First-principles data

TaSi₂ (P6₂22, no. 180), point defect Fe_{Ta}, rich limits set by the pure elements or spontaneous vacancies, ignoring other compounds / r²SCAN (remark: not checked against measurements) / Fe impurity formation energy in the Ta-rich limit, referenced to bulk Fe: 2.20 eV / Fe impurity formation energy in the Si-rich limit, referenced to bulk Fe: 0.82 eV
B atom inserted into amorphous Ta₄₀W₃₅Si₂₅, relaxed from the largest voids, mean over sites / r²SCAN (remark: not checked against measurements; a learned potential made the glass; the glass settled further at some sites) / E_sol vs. bulk B: -0.53 eV
PtAl2 (Fm-3m), interstitial B, most stable site, B takes a site of Pt and pushes that atom out, B next to 8 Al, host Pt displaced off the lattice sites, B taken from B2H6 with release of H2 / PBEsol on rescaled r2SCAN geometries (remark: not checked against measurements; the lowest interstitial has a host atom off its site, which may take a high barrier to reach; in the undisturbed crystal it would dissolve less, bind to vacancies much more strongly and perhaps move faster) / E_sol (no ZPE): 1.34 eV / dissolution energy with r2SCAN zero-point correction: 0.97 eV
Ni₂Al₃ (P3̄m1, no. 164), point defect Pᵢ, most stable site, P takes a site of Al and pushes that atom out, P next to 6 Ni and 4 Al, host Al displaced off the lattice sites, P taken from P2 gas / r²SCAN (remark: not checked against measurements) / E_sol (no ZPE): -0.07 eV / E_sol (with ZPE): -0.04 eV
V2N (P-31m), In on V's site, rich limits set by the pure elements or spontaneous vacancies, ignoring other compounds / r²SCAN (remark: not checked against measurements) / In impurity formation energy in the V-rich limit, referenced to bulk In: 4.21 eV / In impurity formation energy in the N-rich limit, referenced to bulk In: 2.57 eV
Li atom inserted into amorphous Ni₅₅W₄₅, relaxed from the largest voids, mean over sites / r²SCAN (remark: not checked against measurements; a learned potential made the glass) / E_sol vs. bulk Li: 0.77 eV
Hf (P6₃/mmc, no. 194), point defect Ti_{Hf} / RPBE on r2SCAN geometries (remark: not checked against measurements) / E_sol(Ti) vs. bulk Ti: 0.14 eV
Pd₂Si (P6̄2m, no. 189), point defect Cu_{Pd}, the lowest of the inequivalent sites, rich limits set by the pure elements or spontaneous vacancies, ignoring other compounds / r²SCAN (remark: not checked against measurements) / Cu impurity formation energy in the Pd-rich limit, referenced to bulk Cu: 0.87 eV / Cu impurity formation energy in the Si-rich limit, referenced to bulk Cu: -0.17 eV
W (Im-3m), Os on W's site / RPBE on r2SCAN geometries (remark: not checked against measurements) / E_sol(Os) vs. bulk Os: 0.75 eV
an extra Na atom in amorphous Ru50Ti50, relaxed from the largest voids, mean over sites / PBEsol on r2SCAN geometries (remark: not checked against measurements; a learned potential made the glass) / E_sol vs. bulk Na: 2.67 eV / solution energy at the transition state of the lowest-barrier hop (bulk Na reference): 3.43 eV
Ta (Im3̄m, no. 229), point defect Y_{Ta} / PBEsol on r2SCAN geometries (remark: not checked against measurements; may not be converged with the cell's size) / E_sol(Y) vs. bulk Y: 1.93 eV
MoSi₂ (I4/mmm, no. 139), point defect Mg_{Si} / r²SCAN (remark: not checked against measurements; may not be converged with the cell's size) / solution energy of Mg relative to bulk Mg and bulk Si: 1.26 eV